First-principles data

a-Sn–Si–O (24 at.% Sn, 9.3 at.% Si and 66.7 at.% O) was studied in r²SCAN+rVV10 (remark: a learned potential made the glass; this method failed its lab check; its conductivities tend to be low), where its Allen-Feldman thermal conductivity (600 K) equals 0.706 W/(m K).

Within r²SCAN+rVV10, amorphous Al55Sc35Si10 oxide (remark: a learned potential made the glass; this method failed its lab check; its conductivities tend to be low) is found to have a Allen-Feldman thermal conductivity (100 K) of 0.531 W/(m K), a Allen-Feldman thermal conductivity (150 K) of 0.805 W/(m K), a Allen-Feldman thermal conductivity (200 K) of 1.01 W/(m K), a Allen-Feldman thermal conductivity (250 K) of 1.15 W/(m K), a Allen-Feldman thermal conductivity (400 K) of 1.38 W/(m K) and a Allen-Feldman thermal conductivity (500 K) of 1.46 W/(m K).

amorphous Ga45Sn35Zn20 oxide was studied in r²SCAN+rVV10 (remark: a learned potential made the glass; this method failed its lab check; its conductivities tend to be low), where its Allen-Feldman thermal conductivity (100 K) equals 0.479 W/(m K), its Allen-Feldman thermal conductivity (150 K) equals 0.643 W/(m K), its Allen-Feldman thermal conductivity (200 K) equals 0.756 W/(m K), its Allen-Feldman thermal conductivity (250 K) equals 0.834 W/(m K), its Allen-Feldman thermal conductivity (400 K) equals 0.957 W/(m K) and its Allen-Feldman thermal conductivity (500 K) equals 0.994 W/(m K).

a-Si–Te–O (16.7 at.% Si, 16.7 at.% Te and 66.7 at.% O) was studied in r²SCAN+rVV10 (remark: a learned potential made the glass; this method failed its lab check; its conductivities tend to be low), where its Allen-Feldman thermal conductivity (600 K) equals 0.688 W/(m K).

Within r²SCAN+rVV10, a-Al–Ti–O (18.2 at.% Al, 18.2 at.% Ti and 63.6 at.% O) (remark: a learned potential made the glass; this method failed its lab check; its conductivities tend to be low) is found to have a Allen-Feldman thermal conductivity (600 K) of 1.64 W/(m K).

Within r²SCAN+rVV10, a-SiB1.207N1.241 (2.561 g/cm3) (remark: a learned potential made the glass; this method failed its lab check; its conductivities tend to be low) is found to have a Allen-Feldman thermal conductivity (600 K) of 1.42 W/(m K).

Within r²SCAN+rVV10, a-SiCN:H (22 at.% Si, 46 at.% C, 14 at.% N and 18 at.% H, 2.382 g/cm3) (remark: a learned potential made the glass; this method failed its lab check; its conductivities tend to be low) is found to have a Allen-Feldman thermal conductivity (100 K) of 0.410 W/(m K), a Allen-Feldman thermal conductivity (150 K) of 0.653 W/(m K), a Allen-Feldman thermal conductivity (200 K) of 0.836 W/(m K), a Allen-Feldman thermal conductivity (250 K) of 0.969 W/(m K), a Allen-Feldman thermal conductivity (400 K) of 1.19 W/(m K) and a Allen-Feldman thermal conductivity (500 K) of 1.27 W/(m K).

amorphous Y53Lu27Hf20 oxide was studied in r²SCAN+rVV10 (remark: a learned potential made the glass; this method failed its lab check; its conductivities tend to be low), where its Allen-Feldman thermal conductivity (100 K) equals 0.423 W/(m K), its Allen-Feldman thermal conductivity (150 K) equals 0.573 W/(m K), its Allen-Feldman thermal conductivity (200 K) equals 0.677 W/(m K), its Allen-Feldman thermal conductivity (250 K) equals 0.748 W/(m K), its Allen-Feldman thermal conductivity (400 K) equals 0.854 W/(m K) and its Allen-Feldman thermal conductivity (500 K) equals 0.884 W/(m K).

a-Al–Ca–O–N (33.8 at.% Al, 8.5 at.% Ca, 54.8 at.% O and 2.9 at.% N) was studied in r²SCAN+rVV10 (remark: a learned potential made the glass; this method failed its lab check; its conductivities tend to be low), where its Allen-Feldman thermal conductivity (600 K) equals 1.52 W/(m K).

Within r²SCAN+rVV10, a-GeSeS (atomic ratio Ge:Se:S = 16:75:9) (remark: a learned potential made the glass; this method failed its lab check; its conductivities tend to be low) is found to have a Allen-Feldman thermal conductivity (600 K) of 0.128 W/(m K).

a-Hf–Ta–Lu–O (14.3 at.% Hf, 10 at.% Ta, 9 at.% Lu and 66.8 at.% O) was studied in r²SCAN+rVV10 (remark: a learned potential made the glass; this method failed its lab check; its conductivities tend to be low), where its Allen-Feldman thermal conductivity (600 K) equals 0.891 W/(m K).

amorphous Al69Ge14Si9B8 oxide was studied in r²SCAN+rVV10 (remark: a learned potential made the glass; this method failed its lab check; its conductivities tend to be low), where its Allen-Feldman thermal conductivity (600 K) equals 1.40 W/(m K).